formula, space group, method, mean atomic volume [Å3/atom]
zirconium trichloride, #12, r²SCAN+rVV10, 25.4
Ca3Er2UN6, #12, DFT (r2SCAN), 14.5
Pd3PtGa4, #146, DFT (r2SCAN), 14.8
KPbAs, #186, r²SCAN+rVV10, 32.5
CsSnBrF2, #8, r²SCAN+rVV10, 26.6
Na6PdF8, #225, DFT (r2SCAN), 13.2
NaCu2NpCl8, #2, r²SCAN+rVV10, 25.0
ZrPdCu, #107, DFT (r2SCAN), 16.3
AcPuZrO6, #163, DFT (r2SCAN), 16.1
Ni8Ir2Ge, #12, DFT (r2SCAN), 11.5
Tl3Np2PuSe6, #12, r²SCAN+rVV10, 30.0
Fe8Zn, #139, DFT (r2SCAN), 11.9